First-principles data

Task: estimate the DFT-r2SCAN result for a Sr2MgSn(110) slab (space group Fm-3m) (8.5 Å thick film).
Answer: surface energy γ 0.57 J m-2

Q: What does MACE-MPA-0 (machine-learned potential) give for BaNiGe3 (space group Fmm2)?
A: The atomic volume is 20.9 Å3/atom.

Q: What does r2SCAN+SOC give for a neutral Pd-on-Sn antisite in Pd6Sn2Te (space group P-62m) (27-atom cell)?
A: The average DOS within approximately ±0.4 eV of the Fermi level is 0.345 states/eV per atom.

Task: estimate the DFT-r2SCAN result for lead incorporated on the silver sublattice in Pd5AgSi (space group P4/mmm) (site fraction 1/4).
Answer: unit cell dimension a 3.965 angstrom, lattice parameter c 6.938 angstrom, mean dopant-site bond length (CN = 12) 2.866 angstrom and change in cell volume per atom 1.229 %

Task: estimate the DFT-r2SCAN result for gold incorporated on the nickel sublattice in MgNiSi (space group P4/nmm) (site fraction 1/8).
Answer: average DOS within approximately ±0.4 eV of the Fermi level 0.476 states/eV per atom

Q: What does HSE03 give for a TaW2Mo2(0001) slab (space group R-3m) (13.7 Å thick film)?
A: The calculated band gap is 0.00 eV.

Q: What does DFT-r2SCAN give for a CrMn2C(110) slab (space group Cmcm) (5.1 Å thick film) (remark: doubtful)?
A: The electron work function is 3.68 eV.

Q: What does DFT-PBEsol give for vanadium incorporated on the niobium sublattice (site 1 of 2) in monoclinic Nb6C5 (space group C2/m) (site fraction 1/18)?
A: The average DOS within approximately ±0.4 eV of the Fermi level is 0.358 states/eV per atom.

Task: estimate the BEEF-vdW result for a CoGe(100) slab (space group Pnma) (13.4 Å thick film).
Answer: magnetic moment per atom 0.38 μB/atom

Q: What does PET-OMAD-S (machine-learned potential) give for SrCa2Zn2 (space group P4/mbm) (remark: doubtful: it relaxed to a cell whose proportions differ from the given one's by over 8%)?
A: The E_f is -0.14 eV atom⁻¹.

Task: estimate the sX-LDA result for a fergusonite LuNbO4(110) slab (space group C2/c) (14.0 Å thick film).
Answer: electron affinity χ 1.77 eV

Task: estimate the DFT-PBEsol result for YScPt (space group P-62m).
Answer: E_f -0.94 eV atom⁻¹